Calculated properties

formula, case, method, remark, result
interstitially incorporated Be in amorphous SiO2, "net charge +1, Fermi energy at midgap, cell average over ground-state sites", r²SCAN+rVV10 on r²SCAN geometries, not checked against measurements; a learned potential made the glass; charge or spin leaves the guest in some cells, solution energy relative to bulk Be 1.20 eV; formation energy with μ_Be set to the energy of an isolated Be atom -2.68 eV
amorphous phase of In-Ga-Zn-O with 1:3:2 cation stoichiometry, "Ga atom (bonded to 4 O; 3.10 Å from the defect) at an O vacancy holding one H (charge -1; as H on metal; the missing O was bonded to 3 Ga; nearest metals Ga at 1.6 Å, Ga at 1.8 Å, Ga at 2.1 Å, Ga at 3.4 Å and Ga at 3.6 Å)", HSE06 on r²SCAN geometries, "such values missed their lab check; a learned potential made the glass; metals trap two of the electrons, and in HSE06 such forms are almost never as stable as charge +1", ⁷¹Ga quadrupolar coupling constant C_Q 11.0 MHz
a-InGaZnO4 obtained at a quenching rate of 3 K ps⁻¹, "In atom (bonded to 6 O at 2.10 to 2.44 Å), defect-free quenched configuration #4", LAK on r²SCAN geometries, "such values missed their lab check, which had only other elements; a learned potential made the glass", ¹¹⁵In quadrupolar coupling constant C_Q 327 MHz
low quartz (SiO2), "Zr_Si-O_i complex, charge -2, atom: O with 1 Si at 1.71 Å and 1 Zr at 1.96 Å, part of the defect", PBEsol ΔSCF on r²SCAN geometries, such values missed their lab check, binding-energy shift of the O 1s photoemission peak from its position in the defect-free material -4.57 eV
substrate-free 1L 2H-WS2 with one B adatom, -, dielectric-dependent range-separated hybrid r²SCAN, the same atoms are lower as another defect; such values missed their lab check, charge-state transition level (0/+1) referenced to the VBM 1.51 eV; charge-state transition level (0/+1) under the CBM 1.41 eV; position of the +1/0 defect transition level relative to E_vac -4.92 eV; charge-state transition level (-1/0) referenced to the VBM 2.47 eV; charge-state transition level (-1/0) under the CBM 0.46 eV; position of the 0/-1 defect transition level relative to E_vac -3.96 eV
HfO2:Sn (6.25 cat%) in the monoclinic P21/c phase, "relaxed lattice parameters and positions (zero stress), one Hf30Sn2O64 SQS, no configurational averaging", HSE06 on r²SCAN+rVV10 geometries, not checked against measurements, "HOMO energy relative to the polar Pca2_1 phase, anion-aligned 0.06 eV; conduction band minimum relative to that of the polar Pca21 phase (aligned at the anions) -0.16 eV"
3C-SiC (F-43m) with Sn on 3.12% of the C sites (1.5×10²¹ cm⁻³), "periodic array of neutral dopants, at the undoped r2SCAN lattice, no spin-orbit coupling", HSE06 on r²SCAN geometries, not checked against measurements; the valence band edge is ill-defined, calculated mean energy of the lowest Sn p level in the gap (above the valence band edge) 0.370 eV; calculated bottom of the lowest Sn p level in the gap (above the valence band edge) 0.37 eV; calculated top of the lowest Sn p level in the gap (above the valence band edge) 0.37 eV; filling of the lowest Sn p level in the gap 100 %; share on Sn of the lowest Sn p level in the gap 37 %
H-terminated Si(111) (one H per surface Si) after addition of 5.2 HCl per nm², "recoil ejection of SiCl3 from the surface, single trajectory, recoil energy 6.102 eV, whole SiCl3 group kicked along the outward surface normal, 1 Si–Si bond to the surface, group's Si atom 1.72 Å below the topmost atom, 1.15 nm² cell, 0 K", r²SCAN molecular dynamics, -, vertical displacement of SiCl3 at 18.39 fs 0.54 angstrom; vertical displacement of SiCl3 at 35.99 fs 1.02 angstrom; vertical displacement of SiCl3 at 55.79 fs 1.52 angstrom; vertical displacement of SiCl3 at 77.79 fs 2.02 angstrom; vertical displacement of SiCl3 at 104.19 fs 2.52 angstrom; vertical displacement of SiCl3 at 137.19 fs 3.01 angstrom
monoclinic HfO2, "point defect W_Hf, total magnetic moment 1 μB for q = +1 and 2 μB for q = 0", HISS, the host also self-traps holes; such values missed their lab check, emission FWHM at 0 K for hole capture in charge state 0 0.56 eV
MoCp(CO)2 adsorbed on Mo(110), -, rev-vdW-DF2, this method missed its lab check, "formation energy relative to Mo(s), CH4(g), H2O(g) and H2(g) 4.88 eV"
bare C54-TiSi2(001), "surface Ti atom (bonded to H and 8 Si, and to C and Co of the adsorbate; level with the adsorbate-free surface's top heavy atom) beside intact adsorbed CoCp2, coverage 0.64 per nm²", r²SCAN+rVV10, "the thin slab distorts; the surface is metastable, as it has a lower form; partly dissociated, with a bond stretched by over 18%", bond length d(Ti-H) 2.07 angstrom; min. Ti-Si bond distance 2.55 angstrom; Ti-Si bond length (max) 2.94 angstrom; titanium–carbon bond distance to the adsorbate 2.45 angstrom; titanium–cobalt bond distance to the adsorbate 2.54 angstrom
gaseous SiH2Cl⁺, "singlet, cation of: chlorosilyl radical", ωB97X-D3(BJ), -, energy of zero-point vibrations 0.478 eV
"loss of one H atom from adsorbed CH2C(CH2)NH2 to the Cu(111) surface, leaving CH2C(CH2)NH* and H*", -, rev-vdW-DF2, not checked against measurements, "surface reaction energy ΔE, each adsorbate in its own cell 0.61 eV"
amorphous phase of In-Ga-Zn-O with 5:1:3 cation stoichiometry, "Zn atom (bonded to 4 O; 3.62 Å from the defect) at interstitial H (charge -1; as a hydroxyl; nearest metals Zn at 2.4 Å, Zn at 2.5 Å, In at 2.5 Å, In at 2.9 Å and In at 3.3 Å)", DFT (r2SCAN), "such values missed their lab check; a learned potential made the glass; it may ionize in a larger cell; metals trap two of the electrons, and in HSE06 such forms are almost never as stable as charge +1; includes a lasting rearrangement of the glass", C_Q(⁶⁷Zn) 21.0 MHz; asymmetry parameter η of the electric field gradient tensor 0.25
the gas-phase reaction BMe2(OMe) → BMe2 + OMe, -, ωB97M(2)//PBE0-D3(BJ), not checked against measurements, enthalpy of bond dissociation at 298 K 574.2 kJ/mol
"loss of one F atom from adsorbed SiF(CH3)2 to the Ru(0001) surface, leaving Si(CH3)2* and F*", -, harmonic transition-state theory on rev-vdW-DF2, this method missed its lab check on barriers, log10 of the rate constant of the forward reaction in s⁻¹ at 200 °C 3.9; log10 of the rate constant of the forward reaction in s⁻¹ at 300 °C 5.5; log10 of the rate constant of the forward reaction in s⁻¹ at 400 °C 6.6; base-10 logarithm of the per-site reverse rate constant in s⁻¹ at 300 °C and unit coverages 10.1
gaseous SbBr2, name: antimony dibromide, ωB97M-V//ωB97X-D3(BJ), -, "ΔE_relax (cation, neutral geometry → cation geometry) -0.10 eV"
aqueous cleavage of the Si-Si bond of Si(AsH2)(SiH3)(OH)-SiH3 (a cluster model of silicon with arsenic) by water, "direct reaction in pure water with 3 more waters included explicitly, no intermediate adduct", PBE0-D3(BJ)/SMD//B3LYP-D4, this method missed its lab check; the change with temperature is unreliable, "log₁₀(k_TST/s⁻¹) per bond (pure H₂O, 80 °C) -4.5; log₁₀(k_TST/s⁻¹) per bond (pure H₂O, 160 °C) -2.9"
the gas-phase dissociative ionization e⁻ + Sn(iPr) → Sn⁺ + iPr + 2 e⁻, -, CCSD(T)//ωB97X-D3(BJ), not checked against measurements, thermodynamic threshold energy at 0 K 9.02 eV
amorphous In-Zn mixed oxide with a molar In-to-Zn ratio of 2:1, "In atom (neighbours O at 2.08, 2.08, 2.12, 2.14 and 2.18 Å; nearest metal Zn at 3.09 Å; 4.63 Å from the defect) at an O vacancy (charge +1; the missing O was bonded to 3 In; nearest metals In at 2.0 Å, In at 2.1 Å, In at 2.9 Å, In at 3.2 Å and In at 3.7 Å)", LAK on r²SCAN geometries, not checked against measurements; a learned potential made the glass; it may ionize in a larger cell; the isotropic part lacks core polarization; this form is never the stable one in HSE06, isotropic hyperfine interaction with the indium-115 nucleus 103 MHz; smallest-magnitude principal value of the ¹¹⁵In hyperfine tensor 101 MHz; intermediate-magnitude principal value of the ¹¹⁵In hyperfine tensor 101 MHz; strongest principal hyperfine coupling to the indium-115 nucleus 106 MHz
a free-standing (001) film of 6 cation layers cut from polar orthorhombic (Pca21) ZrO2, "polar axis c, with 1 × (F⁻ added on the positive face and O replaced by F on the negative face) per 27 Å² cell", one-shot HSE06 on r²SCAN+rVV10 orbitals and geometries, this method missed its lab check; the k-mesh can miss a band edge, ionization energy from the bulk VBM at the positive polar surface 7.34 eV; bulk-referenced ionization potential of the negatively polarized surface 8.42 eV
reaction of Si(OH)2(OSiH3)(CH2NH2) with H2O in water to give Si(OH)3(CH2NH2) and SiH3(OH), "undissociated solutes at 1 mol L⁻¹ in pure water, no explicit solvent molecules", PBE0-D3(BJ)/SMD//B3LYP-D4, checked against only a few measurements, ΔrG(25 °C) -11.6 kJ/mol
antiparallel bilayer ZrSe2 halfway between the AbC AcB and AbC BaC stackings, "εxx = εyy = -4%, atomic planes listed from the bottom, A/B/C for anions and a/b/c for cations", HSE06-D3(BJ) on r²SCAN+rVV10 geometries, "not checked against measurements; sensitive to the layer spacing, which this method didn't relax", energy referenced to the AbC AcB stacking order 18.97 meV per unit cell
transfer of one hydrogen atom from adsorbed MoO2(NH3)Br to the Mo/N-terminated β-Mo2N(001) surface to leave adsorbed MoO2(NH2)Br, -, harmonic transition-state theory on RPBE//rev-vdW-DF2, -, log10 of the rate constant of the forward reaction in s⁻¹ at 200 °C 5.7; log10 of the rate constant of the forward reaction in s⁻¹ at 300 °C 6.8; log10 of the rate constant of the forward reaction in s⁻¹ at 400 °C 7.6; base-10 logarithm of the per-site reverse rate constant in s⁻¹ at 300 °C and unit coverages -0.8